clean TiN(100), reaction MoCp2H2 → C10H11Mo* + H* (by C-H scission, with the H going to the surface's N; MoCp2H2 = bis(cyclopentadienyl)dihydridomolybdenum), 1.16 nm² cell
functional: r2SCAN+rVV10
remark: crowded by its periodic images
Bader charge of the reacting Ti atom at the transition state: 1.86 e
Bader charge of the reacting N atom at the transition state: -1.74 e
Bader charge of the reacting C atom at the transition state: -0.47 e
Bader charge of the reacting H atom at the transition state: 0.34 e